Calculations on the recoil ejection of H from the surface of α-cristobalite SiO2(101) with 4.9 single silanols per nm², then modified (added HCl: 3.7 per nm²) (kick along the outward normal to the H atom and not to its ligands, which has 1 H-Cl bond to the surface or its ligands and lies 0.40 Å below the highest atom, 1.63 nm² cell at 0 K, one trajectory after a recoil of 6.118 eV) with r2SCAN molecular dynamics yield an angle of its flight from the normal (as the H comes clear) of 71 degrees, a kinetic energy of its lateral motion (as the H comes clear) of 1.41 eV, a kinetic energy of the slab (as the H comes clear) of 0.20 eV and a largest displacement in the slab (as the H comes clear) of 0.14 Å.